Q: What does PBE0-D3(BJ) on r2SCAN+rVV10 geometries give for one NH3 molecule in amorphous organosilicate dielectric (SiCOH) averaging 0.33 methyl groups per silicon atom (simulated as Si30C10O55H30) (remark: not checked against measurements; the glass is a bond-switching model)?
A: The solution energy at the lowest site (from the free gas, negative if bound, median over 5 cells) is -0.42 eV.

Q: What does r2SCAN on r2SCAN+rVV10 geometries give for one He atom in amorphous SiOCN containing 11 atomic percent hydrogen (modeled as Si40O40N18C10H14) (remark: not checked against measurements; the glass is a bond-switching model)?
A: The solution energy at the lowest site (from the free gas, negative if bound, median over 5 cells) is -0.01 eV.

Task: estimate the r2SCAN on r2SCAN+rVV10 geometries result for one Ne atom in amorphous phase of AlN (remark: not checked against measurements; a learned potential made the glass; in some cells counted from a lower form of the glass).
Answer: solution energy at the lowest site (from the free gas, negative if bound, median over 5 cells) 1.17 eV

Q: What does r2SCAN+rVV10 give for one H2 molecule in hydrogenated amorphous silicon carbonitride (SiCN:H) with 21% H (modelled as Si46N32C26H28) (remark: not checked against measurements; the glass is a bond-switching model; for the intact gas, which may also react with the glass)?
A: The solution energy at the lowest site (from the free gas, negative if bound, median over 5 cells) is -0.15 eV and the solution energy at the lowest site with zero-point energy (from the free gas, negative if bound, median over 5 cells) is -0.09 eV.